With r2SCAN0, we obtain for RbAgF6 (No. 148) a computed minimum direct band gap of 4.788 eV.
Calculations on Ag2ZrSe3 (Cmc21) with GGA-PBEsol yield a mh* (harmonic average over directions) of 0.479 mₑ.
Calculations on Ag2SiSe3 (No. 36) with GGA-PBEsol yield a B0 of 54 GPa.
Calculations on Zr5Tl (Cmmm) with GGA-PBEsol yield a formation energy of -0.10 eV per atom.
With MN15-L, we obtain for Cd2Al2Te5 (No. 164) an electron effective mass of 0.26 mₑ.
Calculations on NbInF3 (No. 221) with r²SCAN yield a theoretical density of 5.547 g/cm^3, a nearest-neighbor distance averaged over all atoms of 2.326 Å, a lattice constant a of 4.295 Å and an average distance from the In site to its 12 nearest neighbors of 3.037 Å.
With MACE-MPA-0 (machine-learned potential), we obtain for Ba3O (Cmme) a G_Hill of 6.05 GPa, a polycrystalline Young's modulus (Hill) of 14.69 GPa, a νH of 0.213, an isotropic aggregate VP of 2.295 km/s, a S-wave velocity of the polycrystalline material of 1.386 km/s and a Debye temperature (elastic) of 119.0 K.
Calculations on Co2Pt (No. 164) with PET-OMat-S (machine-learned potential) yield a G_Hill of 101.2 GPa, a polycrystalline Young's modulus (Hill) of 261.6 GPa, a C11 of 385.3 GPa, a C12 of 149.0 GPa, a C13 of 113.9 GPa and a C33 of 369.6 GPa.
With PET-MAD-S 1.6 (machine-learned potential), we obtain for BaInTe2F (No. 123) a G_Hill of 26.30 GPa, a polycrystalline Young's modulus (Hill) of 66.74 GPa, a C11 of 97.31 GPa, a C12 of 27.74 GPa, a C13 of 19.24 GPa and a C33 of 105.6 GPa.
With HSE06, we obtain for YCu2BiO2Se2 (No. 8) an atomic volume of 16.8 Å^3/atom.
With r²SCAN, we obtain for CsCdTlP2 (No. 12) (using the CsCdInP2 cell parameters) (remark: doubtful) an electron effective mass of 0.18 mₑ.
With r²SCAN, we obtain for V3GaC (Pm-3m) (on the lattice of Ti3GaC) a total magnetic moment per atom of 0.91 μB per atom.
With TASK, we obtain for H3Se2 (No. 1) (remark: doubtful) a mh* (harmonic average over directions) of 1.904 mₑ.
Calculations on β-V2O5 with HSE06+D3(BJ) yield a computed bandgap energy of 2.83 eV. Experiment gives V2O5 (Pmmn) a band gap of 2.23 eV.
Calculations on TiGeSe (P4/nmm) with r²SCAN yield a formation energy of -0.86 eV per atom.
With AM05, we obtain for NbRu2Al (No. 123) (-1% (100) biaxial strain) a mean density of states in a window of roughly ±0.2 eV centred on EF of 0.303 states/eV per atom, a mean magnitude of the group velocity on the Fermi surface of 4.576 10⁵ m/s, a ΔE vs. the undeformed cell of 4.436 meV/atom and a mean in-plane stress σ∥ (positive = tensile) of -4.659 GPa.
With r²SCAN, we obtain for Mg2ZrGeN4 (No. 10) a mh* (harmonic average over directions) of 0.430 mₑ.
Calculations on Pd7Ni (No. 225) (in the ferromagnetic phase) with r²SCAN yield a computed bandgap energy of 0.00 eV.
Calculations on ZnPd2In (P4/mmm) with PET-OMat-S (machine-learned potential) yield a formation energy of -0.51 eV per atom.
Calculations on In2AsSb (No. 160) with SevenNet-l3i5 (machine-learned potential) yield an atomic volume of 33.1 Å^3/atom.
Calculations on AlW5 (No. 12) with EAM (force field) yield a B0 of 231 GPa.
Calculations on InGa3P2Sb2 (No. 9) with r²SCAN yield a configurational energy (Cmm2 ordering taken as zero) of 6.553 meV/atom.
With r²SCAN, we obtain for W2Mo2CrC5 (No. 38) (-3% (001) biaxial strain) an atomic volume of 9.6 Å^3/atom.
Calculations on Y2O2Te (No. 139) (+2% (110) biaxial strain) with vdW-DF-cx yield a mh* (harmonic average over directions) of 0.423 mₑ, a ΔE vs. the undeformed cell of 7.572 meV/atom and a mean in-plane stress σ∥ (positive = tensile) of 3.309 GPa.
With vdW-DF-cx, we obtain for KLaSiSe2S2 (P21) a computed minimum direct band gap of 2.579 eV.
Calculations on InGaTe2 (No. 23) (under an applied pressure of 0.5 GPa) with GGA-PBEsol yield an atomic volume of 28.0 Å^3/atom.
With PBEsol+DMFT, we obtain for Co7Ni2Cu (P3m1) (at 12 GPa) a largest long-lived d-shell local moment in the paramagnetic state of 0.670 Bohr magnetons, a largest instantaneous d-shell magnetic moment of 1.572 Bohr magnetons and a quasiparticle mass enhancement of 1.960.
With r2SCAN+rVV10, we obtain for Ta2WVTe8 (No. 156) an atomic volume of 26.9 Å^3/atom.
Calculations on MgAgAs-type ErNiSb with HSE06 yield a largest single-site spin moment (m_max) of 3.017 Bohr magnetons.
With SevenNet-l3i5+D3(BJ) (machine-learned potential), we obtain for Zr2Sn3S2Se8 (No. 156) an atomic volume of 25.0 Å^3/atom.
With HSE06, we obtain for SrAlO3 (No. 221) (using the SrFeO3 cell parameters) a computed bandgap energy of 0.00 eV.
With LDA, we obtain for Mn5Si3-type Ti5Si3 a reflectance R at λ = 589 nm of 55.29 %, a refractive index n (λ = 589 nm) of 2.960, an optical constant k at λ = 589 nm of 3.286, a refractive index n (λ = 193 nm) of 2.086 and an optical constant k at λ = 193 nm of 2.545.